cubic N2O4 (Im-3); r2SCAN+rVV10; shear modulus 10 GPa; Young's modulus 24 GPa
AcAlF₆ (R-3, No. 148); r2SCAN; shear modulus 52 GPa; Young's modulus 128 GPa
RbMo₂O₆ (Cmmm, No. 65); r2SCAN; shear modulus 48 GPa; Young's modulus 124 GPa
La₂Cu₂Te₃Se (P-1, No. 2); r2SCAN; shear modulus 26 GPa; Young's modulus 65 GPa
K₃TaS₄ (Pnma, No. 62); r2SCAN+rVV10; shear modulus 10 GPa; Young's modulus 25 GPa
FeTa₂N₃ (P6₃/mmc, No. 194); r2SCAN; shear modulus 185 GPa; Young's modulus 463 GPa
sperrylite (PtAs₂); PBEsol; shear modulus 92 GPa; Young's modulus 231 GPa
Sr₅Ti₂O₉ (I4/mmm, No. 139); r2SCAN+U; shear modulus 80 GPa; Young's modulus 200 GPa
CdAl (P6₃/mmc, No. 194); r2SCAN; shear modulus 24 GPa; Young's modulus 65 GPa
NiTi(PO4)2 (P21/m); r2SCAN+U; shear modulus 53 GPa; Young's modulus 126 GPa
Ni₃Cd₂Sn (P6/mmm, No. 191); r2SCAN; shear modulus 55 GPa; Young's modulus 142 GPa
TaMo₅HTe₆I₂ (P3₁, No. 144); r2SCAN; shear modulus 21 GPa; Young's modulus 54 GPa
Ag₈Al₇MoF₃₂ (P-1, No. 2); r2SCAN; shear modulus 24 GPa; Young's modulus 63 GPa
Cs₄MgIn₂As₄ (Pccm, No. 49); r2SCAN; shear modulus 7 GPa; Young's modulus 19 GPa
BaThCuZnSi₂ (P3m1, No. 156); PBEsol; shear modulus 43 GPa; Young's modulus 108 GPa
Lu3Ni7B2 (P63/mmc); r2SCAN; shear modulus 83 GPa; Young's modulus 212 GPa